{"formula": "Au3 Cu1", "sg": "P4/mmm", "case": "Pd replacing Au (Pd_Au) (site 1 of 2), (001)-oriented, in-plane biaxial strain of +1.5%, 1 of 24 sites doped", "xc": "PBE", "lattice parameter a [angstrom]": 4.106, "unit-cell parameter c [angstrom]": 3.979, "⟨d_NN⟩ (dopant site, 12-fold coordination) [angstrom]": 2.846, "ΔV_atom/V_atom [%]": -0.575}
{"formula": "Al3 Ga1 O6", "sg": "R3", "case": "Ge replacing Al (Ge_Al) (site 2 of 3), 1 out of 12", "xc": "PBE", "lattice parameter a [angstrom]": 4.905, "unit-cell parameter c [angstrom]": 13.36, "⟨d_NN⟩ (dopant site, 6-fold coordination) [angstrom]": 2.088, "ΔV_atom/V_atom [%]": 2.251}
{"formula": "Ba2 O6 Sn1 Ti1", "sg": "Fm-3m", "case": "Ni replacing Ti (Ni_Ti), 1 out of 4", "xc": "PBEsol", "lattice parameter a [angstrom]": 8.088, "⟨d_NN⟩ (dopant site, 6-fold coordination) [angstrom]": 1.940, "ΔV_atom/V_atom [%]": -1.032}
{"formula": "gadolinium antimonide (GdSb)", "sg": "Fm-3m", "case": "Pb replacing Sb (Pb_Sb), 1 out of 16", "xc": "PBEsol", "lattice parameter a [angstrom]": 6.176, "⟨d_NN⟩ (dopant site, 6-fold coordination) [angstrom]": 3.112, "ΔV_atom/V_atom [%]": 0.218}
{"formula": "WC-type tantalum carbide", "sg": "P-6m2", "xc": "PBEsol", "lattice parameter a [angstrom]": 3.022, "unit-cell parameter c [angstrom]": 2.860, "D_calc [g/cm³]": 14.17, "average nearest-neighbor distance ⟨d_NN⟩ [angstrom]": 2.256, "average distance from Ta to its 6 nearest neighbors [angstrom]": 2.256, "measured": "TaC (Fm-3m): density = 14.48 g/cm³ (theoretical (fully dense))"}
{"formula": "Cd1 Se1 Te1 Zn1", "sg": "R3m", "case": "Al replacing Zn (Al_Zn), x_Al = 25%", "xc": "PBE", "lattice parameter a [angstrom]": 4.396, "unit-cell parameter c [angstrom]": 21.60, "⟨d_NN⟩ (dopant site, 4-fold coordination) [angstrom]": 2.601, "ΔV_atom/V_atom [%]": 2.113}
{"formula": "AlCu2InO4", "sg": "P-3m1", "xc": "PBE", "lattice parameter a [angstrom]": 3.110, "unit-cell parameter c [angstrom]": 11.64}
{"formula": "LaYO3", "sg": "P-3m1", "case": "Cl substituting for O (next to 4 Y), 1 in 18", "xc": "LDA", "lattice parameter a [angstrom]": 3.817, "unit-cell parameter c [angstrom]": 11.70, "⟨d_NN⟩ (dopant site, 4-fold coordination) [angstrom]": 2.592, "ΔV_atom/V_atom [%]": 3.839}
{"formula": "F2 Lu1 O2 Y1", "sg": "R3m", "case": "Se replacing F (Se_F) (next to 3 F, 1 Lu, 3 O and 3 Y), 1 out of 8", "xc": "PBEsol", "lattice parameter a [angstrom]": 3.674, "unit-cell parameter c [angstrom]": 23.78, "⟨d_NN⟩ (dopant site, 10-fold coordination) [angstrom]": 3.120, "ΔV_atom/V_atom [%]": 22.76}
{"formula": "alpha-tin monoxide", "case": "Cl replacing O (Cl_O), 1 out of 16", "xc": "PBE+D3(BJ)", "lattice parameter a [angstrom]": 3.891, "unit-cell parameter c [angstrom]": 4.681, "⟨d_NN⟩ (dopant site, 4-fold coordination) [angstrom]": 2.633, "ΔV_atom/V_atom [%]": 1.541}
{"formula": "As4 Be2 Ge1 Si1", "sg": "I-4", "xc": "r2SCAN", "lattice parameter a [angstrom]": 5.376, "unit-cell parameter c [angstrom]": 10.73}
{"formula": "Co1 Fe1", "sg": "Cmmm", "xc": "PBEsol", "lattice parameter a [angstrom]": 2.783, "unit-cell edge length b [angstrom]": 3.982, "unit-cell parameter c [angstrom]": 3.943, "D_calc [g/cm³]": 8.725, "average nearest-neighbor distance ⟨d_NN⟩ [angstrom]": 2.413, "minimum interatomic distance [angstrom]": 2.413, "measured": "Co1 Fe1 (wairauite, Pm-3m): density = 8.2 g/cm³"}